{"compound": "β-trisilicon tetranitride", "space_group": "P6₃/m", "system": "complex formed by an interstitial oxygen atom and substitutional carbon on the nitrogen site (Oᵢ–C_{N}), charge-state-specific ground-state geometry", "method": "DD-r2SCAN", "remark": "not checked against measurements", "lowest principal value of the force dipole tensor at defect charge q = -1, Fermi level at the top of the valence band (positive when it dilates the crystal) [eV]": -0.5, "intermediate principal value of the elastic dipole tensor (positive = expansive) for charge state -1, Fermi level at the VBM [eV]": 6.9, "P_1 in the -1 charge state for E_F = E_v (elastic dipole principal values ordered P_1 ≥ P_2 ≥ P_3, positive for dilatation of the crystal) [eV]": 14.5}
{"compound": "c-diindium trioxide", "system": "interstitial zinc atom (Znᵢ), in the lowest-energy configuration along its migration path", "method": "r2SCAN", "remark": "not checked against measurements", "lowest principal value of the force dipole tensor at defect charge q = +2, Fermi level at the top of the valence band (positive when it dilates the crystal) [eV]": 7.5, "intermediate principal value of the elastic dipole tensor (positive = expansive) for charge state +2, Fermi level at the VBM [eV]": 7.5, "P_1 in the +2 charge state for E_F = E_v (elastic dipole principal values ordered P_1 ≥ P_2 ≥ P_3, positive for dilatation of the crystal) [eV]": 11.7}
{"compound": "rutile GeO2", "space_group": "P42/mnm", "system": "interstitial Al, in the lowest form on its migration path", "method": "r2SCAN", "remark": "not checked against measurements", "lowest principal value of the force dipole tensor at defect charge q = +3, Fermi level at the top of the valence band (positive when it dilates the crystal) [eV]": 9.0, "intermediate principal value of the elastic dipole tensor (positive = expansive) for charge state +3, Fermi level at the VBM [eV]": 19.4, "P_1 in the +3 charge state for E_F = E_v (elastic dipole principal values ordered P_1 ≥ P_2 ≥ P_3, positive for dilatation of the crystal) [eV]": 35.1}
{"compound": "elemental ruthenium", "system": "complex formed by a ruthenium vacancy and chromium at a substitutional site (V_{Ru}–Cr_{Ru}), in the lowest-energy configuration along its migration path", "method": "r2SCAN", "remark": "a rival form or path lies close; the same calculation in PBEsol missed its lab check", "lowest eigenvalue of the elastic dipole tensor (positive for lattice expansion) [eV]": -10.7, "intermediate eigenvalue of the elastic dipole tensor (positive for lattice expansion) [eV]": -10.5, "P_1 (elastic dipole principal values ordered P_1 ≥ P_2 ≥ P_3, positive for dilatation of the crystal) [eV]": -10.4}